At the RPBE on r2SCAN+rVV10 geometries level, Pb adatom on free-standing graphene with a divacancy (remark: the same calculation in r2SCAN+rVV10 missed its lab check; the highest hop lies on one face, not in the crossing) shows an energy relative to the free atom (at the transition state for passing through) of -0.90 eV and an energy relative to an adatom on the pristine sheet (at the transition state for passing through) of -0.92 eV.
At the LAK on r2SCAN geometries level, an O atom (bonded to 3 In; 3.11 Å from the defect) at an O vacancy holding two H (charge 0; as two H on metals; the missing O was bonded to 4 In and 1 Zn; nearest metals Zn at 1.7 Å, In at 2.4 Å, In at 2.6 Å, In at 2.7 Å and In at 2.7 Å) in amorphous indium zinc oxide with an atomic In:Zn ratio of 5:1 (remark: such values missed their lab check; a learned potential made the glass) shows a quadrupole coupling C_Q of ¹⁷O of 5.40 MHz.
At the LAK on r2SCAN geometries level, an O atom (bonded to 1 Ga and 2 Zn; 2.80 Å from the defect) at an O vacancy (charge +2; the missing O was bonded to 2 In, 1 Ga and 1 Zn; nearest metals Ga at 2.1 Å, Zn at 2.4 Å, In at 2.4 Å, In at 2.6 Å and Ga at 3.2 Å) in amorphous indium gallium zinc oxide with an atomic ratio of In:Ga:Zn = 2:1:2 (remark: such values missed their lab check; a learned potential made the glass) shows a quadrupole coupling C_Q of ¹⁷O of 4.73 MHz.
At the PBEsol level, a Ge atom occupying an In lattice site in InN (net charge +1 e) shows a distance from Ge to N (the nearest N) of 1.93 Å and a distance from Ge to N (the 2nd to 4th nearest N) of 1.94 Å.
At the transition-state theory on rev-vdW-DF2//r2SCAN+rVV10 level, the reaction O-H* + Zr(NEtMe)4 → O-Zr(NEtMe)3* + HNEtMe (first ligand exchange) on hydroxylated α-Al2O3(0001), with 15.3 bridging OH per nm² (1.37 nm² cell) (remark: r2SCAN+rVV10 missed its lab check on barriers) shows a log10 of the rate constant of crossing the barrier in s⁻¹ (from the adsorbed state, 100 °C) of 8.0, a log10 of the rate constant of crossing the barrier in s⁻¹ (from the adsorbed state, 200 °C) of 8.9, a log10 of the rate constant of crossing the barrier in s⁻¹ (from the adsorbed state, 300 °C) of 9.6 and a log10 of the rate constant of crossing the barrier in s⁻¹ (from the adsorbed state, 400 °C) of 10.0.
According to PBEsol ΔSCF on r2SCAN+rVV10 geometries, a Ni atom (in C3NiO3; bonded to 3 C, and to 3 Ru of the surface) of the adsorbed product of the step Ni(CO)4 → Ni(CO)3* + CO* on bare Ru(0001) (coverage 0.99 per nm²) (remark: its lab check passed, but had no case like this; its calibration, in a metal, may not carry over; the product may have lower forms; less sure for a transition metal in a compound) has a core-level Ni 2p3/2 binding energy (from the Fermi level, calibrated to one measured line) of 852.66 eV.
At the ωB97M-V/C-PCM//B3LYP-D4 level, the aqueous cleavage of the As-O bond of As(OH)2-OAs(OH)2 (a cluster model of the native oxide of a III-V compound of As) by HF2⁻ (3 more waters included explicitly, 1 mol dm⁻³ etchant, proceeds directly with no adduct) (remark: this method missed its lab check; the change with temperature is unreliable) shows a log10 of the Eyring rate per bond in s⁻¹ (80 °C, 1 mol/L of etchant) of 4.1.
At the ωB97X-D3(BJ) level, gaseous CoCl2(OH)⁺ (quartet, rearranged, cation of: dichloro(hydroxo)cobalt) shows a zero-point energy of 0.441 eV, a lowest harmonic wavenumber of 44 cm-1 and a highest harmonic wavenumber of 3751 cm-1.
According to ωB97M-V//ωB97X-D3(BJ), gaseous IrH(PF3) (name: hydrido(trifluorophosphine)iridium) has a ground-state spin multiplicity of 1.
According to r2SCAN+rVV10, MoCl5 adsorbed on amorphous Si2N2O surface terminated with 1.7 NH2, 3.4 OH and 3.4 NH groups per nm² (in-plane cell area 1.18 nm²) (remark: includes a surface proton's move; one patch of a glass that a learned potential made; the slab has a lower form) has a change in the cell's dipole moment on adsorption (positive if its positive end points outward) of -0.66 e Å and a zero-point correction to the adsorption energy of 0.06 eV.
According to PBEsol, interstitial O at the asymmetric 52.2° grain boundary (3 -4 0)/(2 -11 10) (Σ75) in fcc Cu (site ranked 1 of 96 from the most stable by a learned potential, 1.04 solute atoms per nm²) (remark: not checked against measurements; may depend on the cell's size) has a segregation energy from its most stable site in bulk Cu (negative if bound) of -1.24 eV.
According to LDA, polar orthorhombic (Pca21) Hf0.5Zr0.5O2 with S on 3.12% of the anion sites (unstressed, one Hf16Zr16O62S2 SQS, uniform polarization inversion, SA-type oxygen displacement across the cation planes, Pbcm structure on the path) (remark: not checked against measurements) has a switching barrier of 105.7 meV per formula unit, an energy of the reversed state relative to the start, with the dopants left in place of 1.4 meV per formula unit and a spontaneous polarization (half the charge switched along c) of 59.3 μC/cm².
At the PBEsol ΔSCF on r2SCAN+rVV10 geometries level, a Cl atom (in Cl2Sn; bonded to Sn) of reacted SnCl4 (split into Cl2Sn (on Ru) and 2 × Cl (on Al and Ru)) on bare RuAl (110) substrate (coverage = 1.00/nm2) (remark: not checked against measurements; other products may be lower; a charge-transfer final state, so the main line may lie higher) shows a core-level Cl 2p3/2 binding-energy shift (relative to Cl bonded to Sn in gaseous SnCl4, after adding the adsorbate-free surface's work function) of -3.40 eV.
According to r2SCAN+rVV10, the etch step *MoCl2 + *Cl → MoCl3(g) (the Mo is an adatom, and takes Cl from the terrace) on Mo(110) with 5.4 Cl/nm² on the terrace (1.12 nm² slab cell) (remark: not checked against measurements; the open-shell product is less sure) has a reaction energy (to the separated products) of 5.10 eV and a desorption energy of the gaseous product (from its lowest adsorbed form found) of 4.68 eV.
At the PBE0-D3(BJ)//ωB97X-D3(BJ) level, gaseous B(vinyl)2⁻ (triplet, anion of: divinylboron) (remark: the singlet is spin-contaminated, so the true gap is probably about twice this) shows an electronic energy of the singlet relative to the triplet of 0.10 eV.
According to r2SCAN+rVV10, monoclinic ZrO2 (P21/c) alloyed with La and Nb at 12.5% and 12.5% of the metal sites, respectively (fully relaxed Zr24La4Nb4O64 supercell, one special quasi-random structure) has an effective coordination number of O of 3.2 and a mean bond length of O of 2.143 Å.
At the ωB97M-V/SMD//B3LYP-D4 level, the third transition state in the aqueous cleavage of the Ga-As bond of Ga(OH)2(H2O)-AsH2 (a cluster model of GaAs) by H3PO4 (6 further explicit waters, etchant at 1 mol/L, a path on which the metal first binds the new group; at this point: Ga-As breaks) (remark: the vibrations don't confirm a saddle) shows a Ga-As Wiberg bond order (bond to the leaving group) of 0.21, an intrinsic atomic orbital charge on the central Ga of 1.31 e and an intrinsic atomic orbital charge on the leaving As of 0.19 e.
At the transition-state theory on rev-vdW-DF2//r2SCAN+rVV10 level, the reaction O-H* + MoO2Cl2 → O-MoO2Cl* + HCl at a full inhibitor layer of butylphosphonic acid (bound by BuPO3H2 + OH* → PC4H10O3* + H2O; 3.3 per nm²) on amorphous HfO2 with 6.7×10¹⁴ OH/cm² (10 Pa gas pressure, 1.19 nm² cell) (remark: not checked against measurements; one patch of a glass that a learned potential made; with estimated vibrations) shows a log10 of the net rate per site in s⁻¹, ignoring competing reactions (250 °C) of -4.7, a log10 of the net rate per site in s⁻¹, ignoring competing reactions (400 °C) of -3.8 and a log10 of the net rate per site in s⁻¹, ignoring competing reactions (550 °C) of -3.2.
According to ωB97X-D3(BJ), the product complex of the gas-phase ligand exchange Ir(hfac)(CO)2 + AlH3 → IrH(CO)2 + AlH2(hfac) (singlet; hfac: hexafluoroacetylacetonate) has a Ir-O distance (bond that the reaction breaks) of 3.36 Å, a Ir-O Mayer bond order (bond that the reaction breaks) of 0.00, a Al-H distance (bond that the reaction breaks) of 2.11 Å, a Al-H Mayer bond order (bond that the reaction breaks) of 0.24, a Ir-H distance (bond that the reaction forms) of 1.66 Å and a Ir-H Mayer bond order (bond that the reaction forms) of 0.65.
According to HSE06, an In monovacancy paired with a Si atom occupying a Ga lattice site in monoclinic InGaZnO4 (P2/m, #10) (cation-ordered structure, lowest-energy configuration for each charge state) (remark: not checked against measurements) has a change in formation energy at a hydrostatic volume change of -1.5% (charge -2, Fermi level at the valence band top) of -54 meV, a change in formation energy at a hydrostatic volume change of +1.5% (charge -2, Fermi level at the valence band top) of 38 meV, a change in formation energy at -2% biaxial strain in the (001) plane (charge -2, Fermi level at the valence band top) of -288 meV, a change in formation energy at +2% biaxial strain in the (001) plane (charge -2, Fermi level at the valence band top) of 36 meV, a change in formation energy at -1% strain under uniaxial stress along [100] (charge -2, Fermi level at the valence band top) of -28 meV and a change in formation energy at +1% strain under uniaxial stress along [100] (charge -2, Fermi level at the valence band top) of 11 meV.
At the ωB97X-D3(BJ) level, the transition state of the gas-phase ligand exchange Cu(Me-amd) + AlH3 → CuH + AlH2(Me-amd) (singlet path, step 2 of 2; Me-amd: N,N'-dimethylacetamidinate) shows a Cu-N distance (bond that the reaction breaks) of 1.94 Å, a Cu-N Mayer bond order (bond that the reaction breaks) of 0.39, a Al-H distance (bond that the reaction breaks) of 3.44 Å, a Al-H Mayer bond order (bond that the reaction breaks) of 0.00, a Cu-H distance (bond that the reaction forms) of 1.50 Å and a Cu-H Mayer bond order (bond that the reaction forms) of 0.94.
According to HSE06, an In atom occupying an Al lattice site in monoclinic YAl3N4 (Cm, #8) (ordered-alloy cell, site 2a, N coordination number 4, mean interatomic distance to these N atoms 1.96 Å) (remark: this charge state isn't settled) has a distance from the In atom to its nearest neighbour, N (charge +1) of 2.13 Å, a displacement of the In atom from the lattice site (charge +1) of 0.08 Å, a distance from the In atom to its nearest neighbour, N (charge 0) of 2.15 Å, a displacement of the In atom from the lattice site (charge 0) of 0.05 Å, a distance from the In atom to its nearest neighbour, N (charge -2) of 2.26 Å and a displacement of the In atom from the lattice site (charge -2) of 0.13 Å.
According to scalar-relativistic r2SCAN, a free pair of neutral vanadium and lanthanum atoms (lowest-energy electronic state found) has a highest occupied orbital energy (0.3 Å apart) of -4.73 eV, a highest occupied orbital energy (0.35 Å apart) of -5.53 eV, a highest occupied orbital energy (0.4 Å apart) of -3.94 eV, a highest occupied orbital energy (0.45 Å apart) of -4.99 eV, a highest occupied orbital energy (0.5 Å apart) of -4.78 eV and a highest occupied orbital energy (0.6 Å apart) of -4.41 eV.
According to RPBE//rev-vdW-DF2, SiClN(CH3)2 adsorbed on Si-terminated TaSi2(10-12) (remark: the same calculation in rev-vdW-DF2 missed its lab check) has a formation energy (against CH4(g), NH3(g), SiH4(g), HCl(g) and H2(g)) of 1.00 eV.
According to HSE06 on r2SCAN+rVV10 geometries, vacancy-compensated Ca-doped wurtzite Al0.67Sc0.33N (Ca on 6.25% of cation sites, vacancies on 2.08% of N sites) (fully relaxed Al29Sc16Ca3N47 supercell, one special quasi-random structure) (remark: this method missed its lab check) has a calculated band gap (counting any defect levels) of 3.43 eV.
At the HSE06 ΔSCF on r2SCAN+rVV10 geometries level, a Si atom (in C6H15O3Si; bonded to H and 3 O) of reacted Si(OEt)4 (split into C6H15O3Si (on Si) and C2H5O (on Si)) on clean Si(100)-p(2×2) surface with asymmetric dimers (coverage = 0.85/nm2) (remark: its lab check passed, but had no case like this; other products may be lower) shows a core-level Si 2p3/2 binding energy (from the vacuum level of the adsorbate-free surface, calibrated to one measured line) of 108.21 eV and a core-level Si 2p3/2 binding-energy shift (relative to the substrate's own line) of 3.92 eV.
At the scalar-relativistic MP2 level, an isolated pair of neutral Na and Xe atoms (lowest electronic state found, head-on collision, by centre-of-mass energy) (remark: not checked against measurements; the basis may hold a barely bound electron too tightly) shows a distance of closest approach (at 3000 eV) of 0.350 Å.
At the a mean-field microkinetic model on optB88-vdW//rev-vdW-DF2 (worse than guessing on published processes) level, thermal ALD of Al3Ti on Al-terminated Al3Ti(110) from Ti(N(CH3)2)3Cp, then Al(CH3)2Cl, then H2 (doses: 10 Pa for 2 s then 100 Pa for 10 s then 100 Pa for 10 s, with 5 s purges) (remark: this model missed its lab check; the model has no sink for the precursor's carbon, so any that stays limits growth; saturation is unsure, as dense layers rebuild the surface; the cycles deposit an excess of the co-reactant's metal, with solid AlN favoured; the co-reactant alone keeps depositing its own metal) shows a net Al growth per cycle (400 °C) of 15 atoms/nm² and a net Ti growth per cycle (400 °C) of 0.00 atoms/nm².
According to HSE06 (partly with r2SCAN force constants) + T-matrix and Boltzmann transport, a Na atom occupying a Si lattice site in β-Si3N4 (defects of charge -3 at 1×10²⁰ cm⁻³, no scattering by free electrons or holes, mean over crystal directions) (remark: the same calculation in r2SCAN missed its lab check on dopants that give free carriers; the defect's scattering is probably a little low; this method makes the pure crystal's conductivity far too high; a defect's relative effect may be much too large) has a reduction of the lattice thermal conductivity at 300 K of 68 %.
At the scalar-relativistic r2SCAN level, a free pair of neutral chlorine and copper atoms (pair potential normalized to the Coulomb repulsion of the bare nuclei, lowest electronic state obtained) (remark: not checked against measurements) shows a screening function (1.8 Å apart) of -0.000839.
At the LDA on r2SCAN+rVV10 geometries level, a freestanding anatase (I41/amd) TiO2 (001) slab with 6 cation layers (2×2 slab, 3 NH replacing as many O per surface per 57 Å² cell) (remark: not checked against measurements; sensitive to the arrangement of H) shows a magnitude of the difference between its faces' vacuum levels of 0.00 eV.
At the ωB97M-V//ωB97X-D3(BJ) level, gaseous IrO4 (name: iridium tetroxide) shows a O 2p share of the orbital emptied by vertical ionization of 66 %, a Ir 5d share of the orbital emptied by vertical ionization of 33 % and a root-mean-square radius of the orbital emptied by vertical ionization of 1.6 Å.